## the gas-phase insertion Nb(CH3)3Cl2 + SiH2 → Nb(SiH2CH3)(CH3)2Cl2
ωB97X-D3(BJ) results
internuclear separation of the reacting Nb–C bond in the first reactant: 2.13 Å
Mayer's bond order for the reacting niobium-carbon bond in the first-listed reactant: 1.13
atomic charge of Nb in the first reactant from Hirshfeld population analysis: 0.79 e

## wurtzite ZnO with Mg on 8.33% of the cation sites, stress-free, one quasi-random Zn44Mg4O48 cell
r2SCAN+rVV10 results
remark: not checked against measurements
longitudinal wave velocity along the c axis at constant electric displacement: 6.58 km s⁻¹

## F atom loss from gas-phase ReOF2⁻ to give ReOF⁻
ωB97M-V//ωB97X-D3(BJ) results
remark: not checked against measurements; a ground state's spin is unsure
0 K dissociation energy: 4.89 eV

## clean cobalt (0001) surface, reaction Ta(NMe2)5 → Ta(NMe2)4* + NMe2* (Ta(NMe2)5 = pentakis(dimethylamido)tantalum), surface cell area 0.84 nm²
rev-vdW-DF2//r2SCAN+rVV10 results
remark: not checked against measurements
reaction energy with the products still adsorbed and the surface annealed, referenced to the separated reactants: -1.00 eV